Formula, Space group, Method, Frequency of the lowest Γ-point optical mode (negative values denote imaginary frequencies) [cm-1]
orthorhombic RhCo11, Pmm2, MACE-MPA-0 (machine-learned potential), 72.75